Calculated properties

Calculations on a Ga atom (neighbours O at 1.84, 1.86, 1.86 and 1.88 Å; nearest metal In at 3.01 Å) in non-crystalline InGaZnO₄ formed by cooling at 270 kelvin per picosecond (pristine structure from quench run 1) with LAK ΔSCF on r2SCAN geometries (remark: not checked against measurements; a learned potential made the glass) yield a Ga 2p binding energy relative to the average for gallium in the defect-free film of -0.04 eV.